crystal & symmetry & theory & electron effective mass [m_e] \\
\hline
lead mercury bromide Pb$_4$HgBr$_8$ & C2/m & r2SCAN+rVV10 & 0.69 \\
C$_{19}$H$_{21}$NO$_3$ & P1 & r2SCAN+rVV10 & 6.90 \\
orthorhombic Y$_2$W$_3$O$_{12}$ & - & DFT (r2SCAN) & 1.70 \\
Tl2CeP2S7 & P21/c & r2SCAN+rVV10 & 31.00 \\
barium strontium rhodium oxide BaSr$_2$RhO$_5$ & Immm & DFT (r2SCAN) & 3.80 \\
Hg2 K2 S1 Te2 & C2/m & r2SCAN+rVV10 & 0.27 \\
C5H4N2O3S2 & P-1 & r2SCAN+rVV10 & 2.20 \\
sodium samarium thulium sulfide Na$_4$Sm$_3$TmS$_8$ & R$\bar{3}$m & DFT (r2SCAN) & 0.65 \\